Calculated properties

Within PBEsol on HSE06 geometries, Si on Zr's site next to Y on Zr's site in monoclinic ZrO2 [P21/c] (charge 0, spin 1/2, about C1 symmetry, nucleus: Zr with 7 O at 2.03 to 2.28 Å, 4.24 Å from the atom with the most spin) (remark: a lower, rearranged state exists) is found to have an e²qQ/h (⁹¹Zr) of 25.2 MHz and a spin density integrated over the atom's Voronoi cell of 0.011 electrons.